crystal & symmetry & case & method & remark & result \\
\hline
perovskite-phase CaTiO$_3$ with 1 zinc substituted for titanium and 1 oxygen vacancy for every 8 formula units & - & most stable arrangement identified, P1 cell fully relaxed at 0 GPa & r²SCAN+rVV10 & not checked against measurements & largest O displacement magnitude u$_{max}$ from ideal positions 0.55 Å \\
amorphous Ga-Zn oxide (Ga:Zn = 2:1) & - & Ga atom (bonded to 4 O; 3.28 Å from the defect) at an O vacancy holding two H (charge 0; as two H on metals; the missing O was bonded to 2 Ga and 1 Zn; nearest metals Ga at 1.7 Å, Ga at 1.9 Å, Zn at 2.0 Å, Zn at 3.0 Å and Ga at 3.1 Å) & HSE06 on r²SCAN geometries & such values missed their lab check; a learned potential made the glass & C_Q(⁷¹Ga) -17.1 MHz \\
clean platinum (111) surface & - & ordered monolayer of the thiol C6H5F9S (R-SH → RS* + ½ H2, R = 1H,1H,2H,2H-perfluorohexyl), packing density 2.5 molecules/nm², 1 per supercell & rev-vdW-DF2 & this kind of calculation missed its lab check; such changes were mostly too negative & coating-induced work function change -0.75 eV \\
substitutional Ru on the Ti site 4.5 Å below the Si-terminated C49-TiSi$_2$(021) surface & - & axes labelled so that a < c < b & rev-vdW-DF2 & this method missed its lab check on pure metals; the real surface would probably be partly covered by its own adatoms & ΔE$_{sub}$ (Ru from Ru(s), Ti to Ti(s)) 1.79 eV \\
amorphous InGaZnO$_4$ surface model (OH coverage = 6.9 nm⁻²) & - & band of the Si-H stretch of SiH3 bonded to O (the 3rd highest in wavenumber of 3 such; one mode per cell) at the reacting site before the step O-H* + O-SiH3* → (O)2SiH2* + H2 (earlier: SiH3(NiPr2) binds at O-H and loses NiPr2 as HNiPr2), cell area 1.2 nm² & r²SCAN+rVV10 & such values missed their lab check in r2SCAN+rVV10; one small patch, and a learned potential made the glass & harmonic normal-mode frequency 2123 cm^-1; Morse estimate of the anharmonic vibrational wave number 2045 cm^-1; harmonic frequency ω of the deuterated analog (D for H) 1526 cm^-1 \\
monoclinic ScAl$_7$N$_8$ & Cm, #8 & $\mathrm{Ca_{Al}}$ defect, ordered compound, not a random alloy, Wyckoff site 2a, 4 × N at d$_{avg}$ = 1.91 Å & DD-RSH-CAM & this method missed its lab check & trap level E$_t$ − E$_v$ (−/0) 1.65 eV; trap depth E$_c$ − E$_t$ (−/0) 4.36 eV \\
amorphous In-Ga-Zn-O (In:Ga:Zn = 1:3:2) & - & In atom (bonded to 5 O; to 4 O without the defect; 2.57 Å from the defect) at interstitial H (charge +1; as a hydroxyl; nearest metals Zn at 2.2 Å, Zn at 2.4 Å, In at 2.6 Å, Zn at 2.6 Å and Ga at 2.9 Å) & HSE06 on r²SCAN geometries & such values missed their lab check, which had only other elements; a learned potential made the glass & indium-115 quadrupolar coupling C_Q -233 MHz \\
amorphous In-Ga-Zn-O (In:Ga:Zn = 4:1:1) & - & In atom (bonded to 6 O; 2.82 Å from the defect) at interstitial H (charge +1; as a hydroxyl; nearest metals Zn at 2.4 Å, Ga at 2.5 Å, In at 2.6 Å, In at 2.8 Å and In at 2.9 Å) & HSE06 on r²SCAN geometries & such values missed their lab check, which had only other elements; a learned potential made the glass; the sign means little, as η is near 1 & indium-115 quadrupolar coupling C_Q -154 MHz \\